DFT results

crystal, case, method, remark, smallest-magnitude principal value of the ²⁹Si hyperfine tensor [MHz], ²⁹Si A-tensor principal component of second-largest magnitude [MHz], largest-magnitude principal component of A(²⁹Si) [MHz]
Si, "germanium–vacancy pair (V_Si–Ge_Si), charge +1, spin 1/2, about Cs symmetry, nucleus: Si with 4 Si at 2.36 Å, 5.92 Å from the atom with the most spin, mean of 2 alike", HSE06 hybrid DFT, sensitive to the k-mesh; the isotropic part lacks core polarization, -9.01, -9.42, -14.8